Computed values

formula, space group, functional, remark, result
monoclinic Ni₄PtO₆, P2/m, r2SCAN+rVV10, -, magnetic moment per atom 0.0 μ_B/atom
orthorhombic Na₂CdSe₂, Pbcn, DFT-r2SCAN, -, V/N 27 Å³/atom
orthorhombic LaAsO₃, Pnma, r2SCAN+rVV10, -, crystallographic density Dx 6.21 g cm⁻³; decomposition energy (negative if stable) -59 meV/atom; cohesive energy per atom 5.89 eV/atom
LiCaSb, Pnma, DFT-r2SCAN, -, V/N 25 Å³/atom
tetragonal RbCuFeF₇, I4mm, DFT-r2SCAN, -, V/N 16 Å³/atom
monoclinic CoFe₃Mo₄O₁₆, Cm, r2SCAN+U, the magnetic order is undecided, maximum local moment m_max 3.45 μB; μ_0M_s 0.00 T; energy by which FM order is favored over the best competing order 0.0 meV per magnetic atom
cubic CdTe₂, Pa3̄, DFT-HSE06, -, calculated minimum vertical gap between the valence and conduction bands 1.39 eV
rhombohedral NaLi₂MoF₆, R3, r2SCAN+U, -, crystallographic density Dx 3.58 g cm⁻³; decomposition energy (negative if stable) 28 meV/atom
rhombohedral LuBr₃, R3̄, HSE06+D3, -, V/N 32 Å³/atom
orthorhombic LiEuAs, Pnma, DFT-PBE, -, ΔEf -1.1 eV/atom
rhombohedral Sr₂Mg₂Pd₆Pt₃Al₆, R3̄m, DFT-PBE, -, V/N 18 Å³/atom
Rb2CuAuI6, C2/m, r2SCAN+rVV10, -, ΔEf -0.8 eV/atom
trigonal Co₂BeGe₂, P3̄m1, DFT-r2SCAN, -, ΔEf -0.1 eV/atom
tetragonal MoN₂Cl₄, I4/m, r2SCAN+U+rVV10, -, ΔEf -0.6 eV/atom
CaZn2P2, P-3m1, DFT-PBE, -, crystallographic density Dx 4.00 g cm⁻³; decomposition energy (negative if stable) -114 meV/atom; cohesive energy per atom 2.94 eV/atom
hexagonal YRh₃, P6₃/mmc, DFT-r2SCAN, -, V/N 17 Å³/atom
orthorhombic LuHBr₂, Immm, DFT-HSE06, -, calculated minimum vertical gap between the valence and conduction bands 4.46 eV
RbPaSe3, Pm-3m, HSE06 with spin-orbit coupling, -, difference between the direct and fundamental band gaps (HSE06+SOC) 0.00 eV; decrease in the HSE06 bandgap on including SOC 0.33 eV
rhombohedral TlMn₃AlO₈, R3̄m, r2SCAN+rVV10, -, crystallographic density Dx 4.70 g cm⁻³; decomposition energy (negative if stable) 42 meV/atom; cohesive energy per atom 5.17 eV/atom
cubic KBrF₆, F4̄3m, PBE0, -, calculated Eg 6.0 eV
orthorhombic K₂Mn₂VS₄, Ibam, r2SCAN+rVV10, -, ΔEf -1.2 eV/atom
trigonal NaAgMnTe₂, P3m1, DFT-r2SCAN, -, magnetic moment per atom 0.0 μ_B/atom
YbMnB4, Cmmm, DFT-r2SCAN, -, magnetic moment per atom 0.0 μ_B/atom
orthorhombic Pb₂AuI₇, I2₁2₁2₁, DFT-PBE, -, magnetic moment per atom 0.0 μ_B/atom